SrSbAsO6 (space group P-31c) by GGA-PBEsol -> calculated bandgap 3.09 eV
MoIrSi (space group Pnma) by LAK -> calculated bandgap 0.00 eV
α-carbon monoxide, at 0.5 GPa by DD-RSH-CAM -> calculated bandgap 12.51 eV
AuCoS2 (space group R-3m) by mBEEF -> calculated bandgap 0.76 eV
Na2VS2F (space group C2/m) by HSE (remark: doubtful) -> calculated bandgap 1.74 eV
VMnAl2 (space group P4/mmm), +1.5% biaxial strain in the (001) plane by HISS -> calculated bandgap 0.00 eV
Mo4ZrS10 (space group P-3m1) by PBEsol+DMFT -> calculated bandgap 0.00 eV
Na2CaHfTe4 (space group P2/m), +2% biaxial strain in the (010) plane, other dimensions held by r2SCAN+D3(BJ)-ATM -> calculated bandgap 0.52 eV
MgCd3SSe3 (space group P3m1), -1.5% biaxial strain in the (0001) plane by BLYP -> calculated bandgap 0.94 eV
chromium selenide bromide (space group C2/m), spins up-up-down by HSE -> calculated bandgap 1.99 eV
chromium disulfide (space group I-42d) by HSE -> calculated bandgap 0.00 eV
Cu2NiAl3 (space group P4/mmm) by SCAN -> calculated bandgap 0.00 eV